{"formula": "La5In3O", "sg": "Fmmm", "case": "Pb substituting for In (9-fold site), 1 in 12", "xc": "SOGGA", "remark": "doubtful: it includes the strain energy of another functional's geometry", "energy of substitution [eV]": -0.44}
{"formula": "Pt₂Ge", "sg": "P31m, no. 157", "case": "substitutional niobium on the platinum site (11-fold site), sublattice concentration 1/18", "xc": "BEEF-vdW", "remark": "doubtful: it includes the strain energy of another functional's geometry", "energy of substitution [eV]": 0.17}
{"formula": "WO₃", "sg": "P4/nmm, no. 129", "case": "substitutional iridium on the tungsten site, sublattice concentration 1/8", "xc": "LDA", "remark": "doubtful", "energy of substitution [eV]": 7.09}
{"formula": "cubic TiAl₃", "case": "substitutional magnesium on the aluminum site, sublattice concentration 1/24", "xc": "GGA-PBEsol", "energy of substitution [eV]": 0.53}
{"formula": "TiTa2Nb5", "sg": "I4/mmm", "case": "Zr substituting for Ti, 1 in 4", "xc": "HSE", "energy of substitution [eV]": 0.21}
{"formula": "Ag₂S", "sg": "Cmcm, no. 63", "case": "substitutional lead on the silver site (6-fold site), sublattice concentration 1/16", "xc": "optB88-vdW", "remark": "doubtful: it includes the strain energy of another functional's geometry", "energy of substitution [eV]": 0.51}
{"formula": "ScHf₂Al₉", "sg": "P4/mmm, no. 123", "case": "substitutional gallium on the aluminum site (site 4 of 4), sublattice concentration 1/36", "xc": "r²SCAN", "energy of substitution [eV]": -0.01}
{"formula": "Ba3Ga2Al3", "sg": "P63/mmc", "case": "Li substituting for Ga, 1 in 8", "xc": "PET-OMAD-S (machine-learned potential)", "energy of substitution [eV]": 1.18}
{"formula": "fergusonite YNbO₄", "sg": "C2/c, no. 15", "case": "substitutional strontium on the yttrium site, sublattice concentration 1/8", "xc": "WC", "remark": "doubtful: it includes the strain energy of another functional's geometry", "energy of substitution [eV]": 4.33}
{"formula": "Cu₂MnGeS₄", "sg": "I4̄2m, no. 121", "case": "substitutional cadmium on the copper site, sublattice concentration 1/8", "xc": "optPBE-vdW", "remark": "doubtful: it includes the strain energy of another functional's geometry", "energy of substitution [eV]": 0.11}
{"formula": "BaCaZn₂Ga₂", "sg": "P3̄m1, no. 164", "case": "substitutional thallium on the gallium site, sublattice concentration 1/8", "xc": "vdW-DF-cx", "remark": "doubtful: it includes the strain energy of another functional's geometry", "energy of substitution [eV]": 0.29}
{"formula": "Ti₂FePt₂CuAl₂", "sg": "P4̄m2, no. 115", "case": "substitutional lithium on the copper site, sublattice concentration 1/4", "xc": "r2SCAN+rVV10", "remark": "doubtful: it includes the strain energy of another functional's geometry", "energy of substitution [eV]": -0.35}